Calculated properties

## Li₂MgMn₃O₈ (R3̄m), neutral magnesium on the manganese site, 56-atom supercell
r2SCAN results
total magnetization of the cell: 31 μB
largest atomic spin magnetic moment: 2.561 μB

## cubic BaTiO₃ (Pm3̄m)
PBEsol results
mass density: 6.122 g/cc
average nearest-neighbor distance: 2.157 Å
cell length a: 3.984 Å
Ba–neighbour distance averaged over the 12 closest atoms: 2.817 Å
experiment: density = 6.02 g/cm³ (cubic), a = 3.98 Å (E2_1 (perovskite type), listed as cubic, diffraction)

## GaBS2 (P-6m2), neutral Ga-on-B antisite, 32-atom cell
rev-vdW-DF2 results
largest displacement of a host atom: 0.299 Å

## Si₃C₂ (Cm)
GFN1-xTB (tight binding) results
D(E) averaged from about 0.4 eV below to about 0.4 eV above EF: 0.197 states/eV per atom

## ordered Ta₀.₅Nb₀.₅Se₄ (P422)
r2SCAN+D3(BJ)-ATM results
total density of states (TDOS) at EF: 0.241 states/eV per atom

## ReVS₃Te (Pmn2₁), atomically thin sheet, 1-layer slab
LDA results
theoretical band gap: 0.83 eV

## Pt2Mo-type VNi2 (Immm), (100) surface, 7.5 Å film
r2SCAN results
D(E) averaged from about 0.2 eV below to about 0.2 eV above EF: 0.975 states/eV per atom

## Sc₅InN₆ (P3̄m1), manganese-on-scandium substitution (site 3 of 3), 1/15 substitution
PBEsol results
total magnetization of the cell: 2 μB
largest atomic spin magnetic moment: 2.274 μB

## rocksalt PbSe (Fm3̄m), (1 1 0)-oriented surface, 8.8 Å slab
r2SCAN+rVV10 results
surface formation energy: 0.45 J/m²

## CrF₂ (P2₁/c), (0 0 1)-oriented surface, 11.8 Å slab
RPBE results
largest atomic spin magnetic moment: 3.580 μB

## In₄GaP₄As (Cm), neutral phosphorus vacancy (site 2 of 4), 30-atom supercell
PBE results
average outward displacement of the defect's nearest neighbors: -0.251 Å
largest displacement of a host atom: 0.556 Å

## ordered Mg₀.₅Zn₀.₅Se (P6₃mc)
AM05 results
K0: 50 GPa

## YIn₂GaN₄ (Cm)
r2SCAN results
theoretical largest energy gap near the Fermi level: 0.796 eV
theoretical electronic gap between occupied and empty levels: 0.796 eV

## FeNbO₄ (Cmmm)
revPBE results
remark: not the ground state
largest atomic spin magnetic moment: 3.960 μB

## CuPt-ordered AlGaAs2 (R3m), (11-20) surface, 6.1 Å film
PBE results
surface formation energy: 0.68 J/m²

## Tl (Im3̄m), (1 1 1)-oriented surface, 16.1 Å slab
PBEsol results
remark: doubtful
D(E) averaged from about 0.2 eV below to about 0.2 eV above EF: 0.310 states/eV per atom